MoPt₁₂In₃ (#123) / r2SCAN / magnetisation μ0M 0.033 T / spin polarisation P(EF) 9 %
C₇H₁₀N₂ (#14) / r2SCAN+rVV10 / b-axis electron effective mass 2.3 m_e / me* (28° from [101]) 5.2 m_e / me* (5° from [101̄]) 6.8 m_e
Ca₃Cu₄Ge₄ (#71) / r2SCAN / B0 75 GPa
La4AsSe3 (Cmmm) / r2SCAN+rVV10 / C11 124 GPa / C12 20.0 GPa / C13 78.1 GPa / C22 181 GPa / C23 20.4 GPa / C33 126 GPa